Computed values

Q: What does PET-MAD-S 1.6 (machine-learned potential) give for orthorhombic TiTaGe<sub>2</sub>Si<sub>2</sub> in No. 38?
A: The lowest zone-centre optic mode frequency (negative when imaginary) is 112.9 1/cm.